Simulation summary

formula & space group & case & functional & result \\
\hline
(11-20) Ge2 Ir1 Mg4 Rh1 surface & #187 & 4.3 Å thin film & DFT-PBEsol & mean density of states in a window of roughly ±0.2 eV centred on E_F 0.729 states/eV per atom \\
Nb2 Ru3 Ti1 & #164 & - & rev-vdW-DF2 & mean density of states in a window of roughly ±0.2 eV centred on E_F 1.363 states/eV per atom \\
Pt8 Sn1 & #139 & - & DFT-PBEsol & mean density of states in a window of roughly ±0.2 eV centred on E_F 0.979 states/eV per atom; shear modulus (VRH average) 64.63 GPa; Young's modulus (Voigt–Reuss–Hill average) 179.2 GPa; elastic stiffness constant C11 371.7 GPa; elastic stiffness constant C12 188.8 GPa; elastic stiffness constant C13 230.2 GPa \\
(100) Cu2 Nb1 surface & #139 & 6.8 Å thin film & DFT-HSE06 & mean density of states in a window of roughly ±0.2 eV centred on E_F 0.552 states/eV per atom \\